First-principles data

| Compound | Space group | Method | Birefringence magnitude |
|---|---|---|---|
| RbAu₃Se₂ | P3̄m1, #164 | r²SCAN, of the electrons alone, at long wavelengths | 0.391 |